Calculated properties

bare (110) face of RuAl, C atom (bonded to H and 2 C, and to Ru of the surface; one of 3 alike) of intact adsorbed Pt(MeCp)Me3, coverage 1.00 per nm² by RPBE ΔSCF on r2SCAN+rVV10 geometries (remark: its lab check passed, but had no case like this; partly dissociated, with a bond stretched by over 18%; at best metastable, as a reacted form is lower) → BE(C 1s) relative to the Fermi edge with single-line experimental calibration 283.87 eV
amorphous Al2SiO5 network, reaction Si-O + HCl → Si-Cl + H-O of one molecule with one Si-O bond, at one 1.63 Å bond picked as typical, with the attacked Si bonded to 4 O, and the leaving O to 2 Si at an angle of 137° to the bond by r2SCAN+rVV10 (remark: barely checked against measurements; a learned potential made the glass; other bonds change too; probably about 0.2 eV too low, to judge by coupled cluster on molecules; the search is unsure in glasses with a metal; includes a lasting rearrangement of the glass) → relative TS energy ΔE_TS (w.r.t. the gas-phase reactant and guest-free glass) 1.77 eV
bare monoclinic HfO2(-111), ordered monolayer of the carboxylic acid C7H5F9O2 (R-COOH → RCOO* + H*, R = 1H,1H,2H,2H-perfluorohexyl, H* on a surface anion), 3.44 molecules per nm², 3 per cell by rev-vdW-DF2 (remark: not checked against measurements) → reaction energy per molecule relative to the uncoated surface and gas-phase molecules (negative = favorable) -2.65 eV, ΔE_rxn per unit area (vs uncoated surface + gas, negative if exothermic) -9.1 eV/nm²
HfSiO4 (I41/amd), interstitial Co, in the growth that favours it most, with chemical potentials relative to the elements of 0 eV for Co by r2SCAN with HSE06 band edges (remark: a lower state may be missing; an unsure finite-size correction; not checked against measurements) → E_form at the VBM (q = +3) -4.84 eV